Calculated properties

1. HfCoAl (space group No. 189): r²SCAN ε1 at 633 nm 11, imaginary permittivity ε″ at 633 nm 29